compound; symmetry; case; functional; remark; ¹⁷O CQ [MHz]
monoclinic HfO2; P21/c; La on Hf's site next to Nb on Hf's site, charge -1, spin 1/2, about C1 symmetry, nucleus: O with 1 Nb at 2.04 Å and 2 Hf at 2.07 to 2.12 Å, 2.04 Å from the atom with the most spin; r2SCAN on HSE06 geometries; the sign means little, as η is near 1; 1.60